{"formula": "reactant complex of the gas-phase protolysis Ir(acac)(cod) + N2H4 → Ir(NH2NH)(cod) + Hacac", "case": "singlet; Hacac: acetylacetone (enol), acac: acetylacetonate, cod: 1,5-cyclooctadiene", "xc": "PBE0-D3(BJ)//ωB97X-D3(BJ)", "remark": "not checked against measurements", "enthalpy at 298 K relative to the separated reactants [kJ/mol]": -17.3}
{"formula": "Hf2CuSb3", "sg": "P-4m2", "case": "r2SCAN structure", "xc": "LAK + Boltzmann transport with a constant relaxation time", "remark": "the same calculation in r2SCAN missed its lab check on Hall coefficients for a constant mean free path; a component's sign depends on the scattering that is assumed; so anisotropic that a polycrystal's value can lie far from the mean", "ordinary weak-field Hall coefficient at 295 K (negative if electron-like) (field along a) [×10⁻¹⁰ m³/C]": 2.26, "ordinary weak-field Hall coefficient at 295 K (negative if electron-like) (field along c) [×10⁻¹⁰ m³/C]": 1.75, "ordinary weak-field Hall coefficient at 295 K (negative if electron-like) (averaged over directions) [×10⁻¹⁰ m³/C]": 2.09}
{"formula": "polar orthorhombic (Pca21) HfO2 with C on 3.12% of the cation sites", "case": "stress-free, one quasi-random Hf31CO64 cell, single domain, axis 1 the long one and 3 along the polarization as counted from fluorite", "xc": "r2SCAN+rVV10", "remark": "not checked against measurements", "piezoelectric constant e33 [C/m²]": -1.07, "piezoelectric constant e31 [C/m²]": -1.41, "piezoelectric constant e32 [C/m²]": -1.28, "piezoelectric constant e15 [C/m²]": -0.22, "piezoelectric constant e24 [C/m²]": 0.53}
{"formula": "bare Ru(0001)", "case": "bis(ethylcyclopentadienyl)ruthenium adsorbed on a full inhibitor layer of hexanethiol (bound by HexSH → C6H13S* + ½ H2; 5.7 per nm²), 1.57 nm² cell", "xc": "rev-vdW-DF2//r2SCAN+rVV10", "remark": "not checked against measurements", "molecular adsorption energy (negative if bound) [eV]": -0.35}